{"compound": "Y3Zn2Ga9", "space_group": "Immm", "method": "DFT (r2SCAN)", "44 component of the elastic stiffness tensor in Voigt notation [GPa]": 51.4, "55 component of the elastic stiffness tensor in Voigt notation [GPa]": 55.1, "66 component of the elastic stiffness tensor in Voigt notation [GPa]": 49.7}
{"compound": "cubic MgO2", "method": "DFT (r2SCAN)", "11 component of the elastic stiffness tensor in Voigt notation [GPa]": 268, "12 component of the elastic stiffness tensor in Voigt notation [GPa]": 79.7, "44 component of the elastic stiffness tensor in Voigt notation [GPa]": 93.3}
{"compound": "Mn2TiS4", "space_group": "Cm", "method": "DFT (r2SCAN)", "44 component of the elastic stiffness tensor in Voigt notation [GPa]": 30.6, "55 component of the elastic stiffness tensor in Voigt notation [GPa]": 31.3, "66 component of the elastic stiffness tensor in Voigt notation [GPa]": 25.9, "15 component of the elastic stiffness tensor in Voigt notation [GPa]": 4.2, "25 component of the elastic stiffness tensor in Voigt notation [GPa]": -0.7, "35 component of the elastic stiffness tensor in Voigt notation [GPa]": -2.3}
{"compound": "GdRhSi", "space_group": "Pnma", "method": "DFT (r2SCAN)", "44 component of the elastic stiffness tensor in Voigt notation [GPa]": 83.0, "55 component of the elastic stiffness tensor in Voigt notation [GPa]": 59.8, "66 component of the elastic stiffness tensor in Voigt notation [GPa]": 78.0}
{"compound": "LaSb5O12", "space_group": "R-3m", "method": "DFT (r2SCAN)", "11 component of the elastic stiffness tensor in Voigt notation [GPa]": 229, "12 component of the elastic stiffness tensor in Voigt notation [GPa]": 65.7, "13 component of the elastic stiffness tensor in Voigt notation [GPa]": 44.7, "33 component of the elastic stiffness tensor in Voigt notation [GPa]": 128, "44 component of the elastic stiffness tensor in Voigt notation [GPa]": 47.2, "14 component of the elastic stiffness tensor in Voigt notation [GPa]": 1.0}
{"compound": "MnV(PO4)2", "space_group": "P2_1/m", "method": "r²SCAN+U", "46 component of the elastic stiffness tensor in Voigt notation [GPa]": 4.6}
{"compound": "CuNiS2", "space_group": "Cmc2_1", "method": "DFT (r2SCAN)", "44 component of the elastic stiffness tensor in Voigt notation [GPa]": 43.9, "55 component of the elastic stiffness tensor in Voigt notation [GPa]": 17.8, "66 component of the elastic stiffness tensor in Voigt notation [GPa]": 4.7}
{"compound": "BaYCuTe2Se", "space_group": "Cmcm", "method": "r²SCAN+rVV10", "44 component of the elastic stiffness tensor in Voigt notation [GPa]": 28.2, "55 component of the elastic stiffness tensor in Voigt notation [GPa]": 26.7, "66 component of the elastic stiffness tensor in Voigt notation [GPa]": 38.8}
{"compound": "AuBi2Sb2", "space_group": "C2/m", "method": "r²SCAN+rVV10", "46 component of the elastic stiffness tensor in Voigt notation [GPa]": 9.4}
{"compound": "Al4SnSe7", "space_group": "Pc", "method": "r²SCAN+rVV10", "46 component of the elastic stiffness tensor in Voigt notation [GPa]": 0.2}
{"compound": "Sc(NH3)Br3", "space_group": "P-1", "method": "r²SCAN+rVV10", "45 component of the elastic stiffness tensor in Voigt notation [GPa]": 2.5, "46 component of the elastic stiffness tensor in Voigt notation [GPa]": -1.7, "56 component of the elastic stiffness tensor in Voigt notation [GPa]": -2.9}
{"compound": "InAlCrF6", "space_group": "C2", "method": "r²SCAN+U", "11 component of the elastic stiffness tensor in Voigt notation [GPa]": 68.8, "12 component of the elastic stiffness tensor in Voigt notation [GPa]": 42.1, "13 component of the elastic stiffness tensor in Voigt notation [GPa]": 21.5, "22 component of the elastic stiffness tensor in Voigt notation [GPa]": 74.4, "23 component of the elastic stiffness tensor in Voigt notation [GPa]": 20.7, "33 component of the elastic stiffness tensor in Voigt notation [GPa]": 36.7}